r2SCAN predicts that Cs2PdPt3O6 (space group R-3m) has a principal component of the electric field gradient at the cesium site of -16.7 ×10²¹ V/m², a η of the EFG at Cs of 0.00, a Cs NQCC (absolute value) of 1.39 MHz, a highest nuclear quadrupole resonance frequency of cesium of 0.297 MHz, a principal component of the electric field gradient at the oxygen site of -5.76 ×10²¹ V/m² and a η of the EFG at O of 0.44.

r²SCAN+U shifted to the HSE06 gap predicts that Cr(SeO3)F (space group P-1) has a direct-transition absorption onset at α = 1 × 10⁴ cm⁻¹ of 4.32 eV, a computed optical absorption onset relative to Eg of 0.19 eV, a direct-transition absorption onset at α = 10 × 10⁴ cm⁻¹ of 5.29 eV, an absorption coefficient at 589 nm from direct transitions of 0.00 per μm and an ideal solar cell efficiency for a 0.5 μm thick absorber with direct absorption only of 0.0 %.

r2SCAN gives Co4Ni7Pt (space group P-1) (remark: metallic, and in good metals electrons carry most of the heat) a ratio of bulk modulus to shear modulus of 2.12, a P-wave velocity VP of 5.87 km/s, a vt of 3.16 km/s, an average speed of sound of 3.52 km/s, a Debye temperature (ΘD) of 471 K and a κL,min of 1.4 W m⁻¹ K⁻¹.

r²SCAN+U gives AcCrUO6 (space group P-31c) a mean Bader atomic volume of chromium of 7.8 Å3, a mean Bader atomic volume of actinium of 22.9 Å3, a mean Bader atomic volume of uranium of 14.3 Å3 and a mean Bader atomic volume of oxygen of 15.1 Å3.

r²SCAN+rVV10 predicts that C8H8OS2 (space group P21) has a hole effective mass along b of 1.4 mₑ and a mh* along a of 1.9 mₑ.

r2SCAN predicts that VAsO4 (space group Pnna) has a slope of Eg versus pressure of -12.5 meV/GPa, a computed bandgap volume deformation potential αV of 1.02 eV, a computed hydrostatic deformation potential of the lowest direct gap (dE/d ln V) of 0.87 eV and a bulk modulus B of 81.3 GPa.

r2SCAN predicts that ScPdAu (space group Cmcm) has a width of the hyperbolic region of 0.00 eV and a mean interband ε″ (800–2500 nm) of 32.

HSE06 gives Li3Nb7O19 (space group P63/m) a computed VBM–CBM gap of 3.59 eV.

r²SCAN+U predicts that Co(VO)2(PO4)2 (space group P21/c) has a principal component of the electric field gradient at the cobalt site of 8.84 ×10²¹ V/m², a η of the EFG at Co of 0.97, a Co NQCC (absolute value) of 89.8 MHz, a highest nuclear quadrupole resonance frequency of cobalt of 17.3 MHz, a principal component of the electric field gradient at the vanadium site of 6.71 ×10²¹ V/m² and a η of the EFG at V of 0.23.

r2SCAN gives Sr3Ag (space group Cmcm) a magnetic moment of 0.04 Bohr magnetons per atom.

r²SCAN shifted to the HSE06 gap predicts that CaCuScSe3 (space group P21/m) has a computed optical absorption onset relative to Eg of 0.81 eV, a direct-transition absorption onset at α = 10 × 10⁴ cm⁻¹ of 2.81 eV, an absorption coefficient at 589 nm from direct transitions of 1.3 per μm and an ideal solar cell efficiency for a 0.5 μm thick absorber with direct absorption only of 13.8 %.

r2SCAN gives Ti2Cu2Zn (space group Cmmm) a reflectance at a wavelength of 450 nm of 54 %, a reflectance at a wavelength of 550 nm of 58 %, a reflectance at a wavelength of 633 nm of 60 % and a reflectance at a wavelength of 650 nm of 60 %.

r²SCAN+rVV10 predicts that TbErSe2Br2 (space group Pmm2) (remark: 4f levels left out) has an energy above the hull (EAH) of 6 meV/atom and a mass per unit volume of 5.89 g/cm³.

r²SCAN+rVV10 predicts that AuTeBr8 (space group P-1) has a C24 of 2.4 GPa, a C25 of 0.2 GPa, a C26 of -2.0 GPa, a C34 of 1.3 GPa, a C35 of 0.2 GPa and a C36 of 0.5 GPa.

r2SCAN predicts that La6ON5 (space group C2/m) has a color coordinate L* of 51, a CIE 1976 a* coordinate of -1, a b* of 0.00 and a CIELAB chroma of 1.

r²SCAN+rVV10 predicts that Ba11Sb10 (space group Immm) has an onset of interband transitions of 0.69 eV, a fraction of incident sunlight absorbed by an opaque specimen of 62 %, a luminous transmittance T_lum for a 10 nm thin film of 34 %, a width of the hyperbolic region of 0.00 eV and a mean interband ε″ (800–2500 nm) of 3.9.